Calculated properties

Within r²SCAN, Cu_Al at the metastable Σ5 (310)[001] STGB in θ-CuAl2 (in place of an aluminum atom 1.2 Å from the boundary plane, one antisite atom per 0.91 nm²) (remark: not checked against measurements) is found to have an energy change on moving the solute from a substitutional site in bulk CuAl2 to the segregation site of -0.49 eV.